First-principles data

In2GeSiO7 (Cm); GGA-PBEsol; heat of formation -1.99 eV/atom
HgZnSe2 (R-3m); GGA-PBEsol; atomic volume 20.5 Å³/atom